Task: estimate the r2SCAN result for La2MgIn (Fm-3m).
Answer: nearest neighbours (La–In) 3.43 Å and nearest neighbours (La–Mg) 3.43 Å

Q: What does r2SCAN give for Pd5Sc4Sr (P4/mmm)?
A: The nearest neighbours (Sc–Pd) is 2.75 Å and the nearest neighbours (Sr–Pd) is 3.30 Å.

Task: estimate the r2SCAN result for AlZn2Ba2 (C2/m).
Answer: nearest neighbours (Zn–Al) 2.61 Å and nearest neighbours (Ba–Zn) 3.39 Å

Q: What does r2SCAN+U give for Cu3YPb2Sr2O8 (Pmna)?
A: The nearest neighbours (Cu–O) is 1.87 Å, the nearest neighbours (Pb–O) is 2.16 Å, the nearest neighbours (Y–O) is 2.39 Å and the nearest neighbours (Sr–O) is 2.62 Å.

Task: estimate the r2SCAN+U result for Mn4La3SrO12 (Im-3m).
Answer: nearest neighbours (Mn–O) 1.94 Å, nearest neighbours (La–O) 2.71 Å and nearest neighbours (Sr–O) 2.79 Å

Task: estimate the r2SCAN result for Ca2Zn2In (C2/m).
Answer: nearest neighbours (Zn–Zn) 2.55 Å, nearest neighbours (Zn–In) 2.72 Å and nearest neighbours (Ca–Zn) 3.17 Å

Task: estimate the r2SCAN+U result for FeMg14SrO16 (Pmmm).
Answer: nearest neighbours (Fe–O) 1.96 Å, nearest neighbours (Mg–O) 1.96 Å and nearest neighbours (Sr–O) 2.18 Å

Q: What does r2SCAN give for ZrTa6C3S6 (C2/m)?
A: The nearest neighbours (Ta–C) is 2.21 Å, the nearest neighbours (Ta–S) is 2.54 Å and the nearest neighbours (Zr–S) is 2.55 Å.